DFT results

DFT (r2SCAN) predicts that InGaAl3P5 (Imm2) (+1% biaxial strain in the (001) plane, other dimensions held) has a calculated E_gap of 1.87 eV. optPBE-vdW gives the barium copper silver oxide Ba2Cu3AgO4 (C2/m, monoclinic) (-2% strain applied along the [010] axis) a calculated minimum direct band gap of 1.760 eV.